DFT results

Mo₃WSTe₇ (Pm), S-site Cl, sublattice concentration 1/4 by r2SCAN meta-GGA (remark: doubtful: it includes the strain energy of another functional's geometry) → energy of substitution 0.3 eV
GaAlInAs₃ (C222₁) by HSE06@PBE → calculated electronic band gap 1.3 eV
potassium hexafluorobromate (R3̄), (112̄0) surface plane, 7.6 Å slab by DFT (PBEsol) → conduction band minimum below the vacuum level 4.7 eV
rocksalt silver chloride, (001) surface plane, 5.5 Å slab by DFT-LDA → calculated electronic band gap 1.1 eV [measured: bulk AgCl (Fm-3m): band gap = 3.2 eV (298 K)]
Al₄Li₉ (P1̄), (100) surface plane, 13.0 Å slab by PBE+D3(BJ) (remark: doubtful: it includes the strain energy of another functional's geometry) → γ_surf 1.2 J m⁻²
HfZrN₂ (P4/mmm) by DFT (PBEsol) → atomic volume 12 Å^3/atom
fluorite-type LaH2 (Fm-3m), (110) surface, 7.9 Å film by DFT-LDA → density of states within about 0.2 eV of the Fermi energy 0.318 states/eV per atom
Hf3SSe5 (R3), sheet, 1 layer by r2SCAN+D3(BJ) → electron effective mass 0.38 mₑ